According to r2SCAN+rVV10, SiH2(NEt2)2 adsorbed on bare anatase TiO2(101) (coverage 0.52 per nm², intact) (remark: not checked against measurements; partly dissociated, with a bond stretched by over 18%; at best metastable, as a reacted form is lower in r2SCAN+rVV10) has an adsorption energy, defined as E(adsorbate/surface) − E(surface) − E(free adsorbate) of -1.33 eV. According to rev-vdW-DF2 on r2SCAN+rVV10 geometries, isolated Pb atom on a suspended pristine 1H-MoS2 monolayer (remark: not checked against measurements; assumes that the spin changes freely) has a through-sheet diffusion barrier from where the atom lands of 6.93 eV.